Calculated properties

- thermal ALD NiSi film deposited on the nickel/silicon-terminated (111) face of NiSi by pulsing Ni(Me-amd)2 first and SiH2I2 second, doses: 10 Pa for 2 s then 100 Pa for 10 s, with 5 s purges, Me-amd: N,N'-dimethylacetamidinate: a mean-field microkinetic model on rev-vdW-DF2 (worse than guessing on published processes) (remark: this model missed its lab check; growth from the precursor alone may be false; the precursor already loosens a ligand as it lands; the model has no sink for the precursor's carbon, so any that stays limits growth; some by-products' volatility is assumed; by-products leave only because the model's crowding weakens their binding; unlimited, CVD-like growth from an endless supply of gas, off the film's composition, with solid C favoured) net Ni growth per cycle (200 °C) 4.1 atoms/nm², net Si growth per cycle (200 °C) 6.8 atoms/nm², net Ni growth per cycle (300 °C) 410 atoms/nm², net Si growth per cycle (300 °C) 4.2 atoms/nm², net Ni growth per cycle (400 °C) 8000 atoms/nm², net Si growth per cycle (400 °C) 49 atoms/nm²
- thermally driven ALD of NiSi2 on (111)-oriented, Si-terminated NiSi2 with the pulse sequence Ni(MeNC(Me)NMe)2 → SiH2Cl2, doses: 10 Pa for 2 s then 100 Pa for 10 s, with 5 s purges, Me-amd: N,N'-dimethylacetamidinate: a mean-field microkinetic model on rev-vdW-DF2 (worse than guessing on published processes) (remark: this model missed its lab check; growth from the precursor alone may be false; the precursor already loosens a ligand as it lands; the model has no sink for the precursor's carbon, so any that stays limits growth; saturation is unsure, as dense layers rebuild the surface; self-limited growth, off the film's composition, with solid C favoured) net Ni growth per cycle (300 °C) 1.7 atoms/nm², net Si growth per cycle (300 °C) 0.72 atoms/nm²
- thermal ALD of Ni2Si on Ni-terminated δ-Ni2Si(100) (axes b < a < c) from Ni(dmap)2, then SiH3Cl, doses: 10 Pa for 2 s then 100 Pa for 10 s, with 5 s purges, dmap: 1-dimethylamino-2-propoxide: a mean-field microkinetic model on optB88-vdW//rev-vdW-DF2 (worse than guessing on published processes) (remark: this model missed its lab check; growth from the precursor alone may be false; the model has no sink for the precursor's carbon, so any that stays limits growth; some by-products' volatility is assumed; saturation is unsure, as dense layers rebuild the surface; no growth of Ni2Si, with solid SiO2 favoured; that may be false, as this functional puts deposition too far uphill; not yet steady) net Ni growth per cycle (200 °C) 0.012 atoms/nm², net Si growth per cycle (200 °C) 0.024 atoms/nm²